monoclinic HfO$_{2}$, Sn–Cu defect pair (Sn$_\text{Hf}$–Cu$_\text{i}$), charge +2, spin 1/2, about C1 symmetry, nucleus: Cu with 4 O at 1.90 to 1.93 Å, 1 Sn at 2.53 Å and 1 Hf at 2.56 Å, part of the defect and with the most spin by PBEsol on HSE06 geometries (remark: transition-metal guests' couplings missed their lab check; much of the isotropic part may be the PAW potential's error; the orbital term is left out, and may be large) → isotropic ⁶³Cu HFCC -236 MHz